DFT results

| Formula | Symmetry | Functional | θ_D from elastic constants [K] |
|---|---|---|---|
| tetragonal Mg₅PdIn₂ | I4/mmm | r²SCAN | 265.0 |
| Co5Ni4Cu2Ag | Cm | EAM (force field) | 360.3 |
| monoclinic Ti₂Ta₂Co₄Al₅Ni₃ | Cm | EAM (force field) | 318.8 |
| tetragonal WPt₂Ni | I4/mmm | PBEsol | 362.6 |